First-principles data

r²SCAN gives orthorhombic Mo9Se11 a states at the Fermi level of 0.55 per eV per atom.

r²SCAN gives trigonal Zn2LiK3F9 (P-3m1) a states at the Fermi level of 0.19 per eV per atom.